Computed values

vdW-DF2 gives AgCoBa2C (#123) (pressurized to 1.5 GPa) a V/N of 26 Å3/atom.

r2SCAN predicts that Cd2Si2P3As (#5) has a bulk modulus K of 80 GPa.

BEEF-vdW gives GaZnAgSr (#160) (remark: without LO-TO splitting) a highest optical phonon frequency at Γ of 162 cm⁻¹.

MACE-MPA-0 (machine-learned potential) predicts that CoFe3Nb2 (#166) (remark: without LO-TO splitting) has a highest optical phonon frequency at Γ of 303 cm⁻¹.

r²SCAN+D3(BJ)+SOC predicts that Hf2C (#166) has a calculated band gap of 0.0 eV.

r2SCAN gives LiBTiO4 (#82) a direction-averaged lattice contribution to the thermal conductivity at 300 K of 6.553 W/mK, a κph(300 K) perpendicular to the c axis of 6.785 W/mK, a c-axis phonon thermal conductivity κph at T = 300 K of 6.089 W/mK and an isotopically pure lattice thermal conductivity κ_pure at 300 K, averaged over x, y and z of 6.631 W/mK.

HSE06 gives ordered Sn0.125Si0.875 (#8) (-1.6% biaxial strain parallel to (001)) a lowest zone-center optical phonon frequency (negative if imaginary) of 72.66 cm⁻¹.

PBEsol gives Pt3ZrSc2 (#71) a bulk modulus K of 152 GPa.

HSE06 gives Mn6CrVNb4 (#139) a V/N of 13 Å3/atom.

PBEsol gives GaInPoSe2 (#9) (remark: without LO-TO splitting) a highest optical phonon frequency at Γ of 258 cm⁻¹.

vdW-DF2 predicts that MoRuNb2 (#47) has a DOS near EF (about ±0.2 eV) of 0.877 states/eV per atom, an average electron speed at the Fermi level of 3.624 10⁵ m/s, a GH of 73.36 GPa, a Hill Young's modulus EH of 195.5 GPa, a ν (Hill average) of 0.333 and a longitudinal wave velocity of the polycrystalline aggregate of 5.662 km/s.

r2SCAN gives BiCa4Au4Sb3 (#215) a formation energy from the elements of -0.9 eV atom⁻¹.

PBEsol predicts that ZrHfSbN (#187) has a V/N of 17 Å3/atom.

HSE06 gives Al3InAs3P (#6) a V/N of 24 Å3/atom.

PBEsol predicts that In2GaAlSe4 (C2) (+3% biaxial strain in the (001) plane) has a V/N of 28 Å3/atom.

HSE06 predicts that Al3GaP3Sb (#38) has a V/N of 22 Å3/atom.